Task: estimate the HSE06 hybrid DFT result for monoclinic Zr₂BiAsSe₂ in Cm.
Answer: calculated bandgap 0.22 eV